{"compound": "bare TiN(100)", "system": "bis(ethylcyclopentadienyl)ruthenium adsorbed on a full inhibitor layer of p-toluidine (bound by toluidine → C7H8N* + ½ H2; 5.6 per nm²), less one molecule per cell,, 1.78 nm² cell", "method": "r²SCAN+rVV10", "minimum interatomic distance between H of the adsorbed molecule and C of the inhibitor layer [Å]": 2.58, "height of the precursor Ru atom above the topmost heavy atom of the undisturbed layer [Å]": 2.9, "net molecular charge in the adsorbed state (Bader partitioning) [e]": 0.01}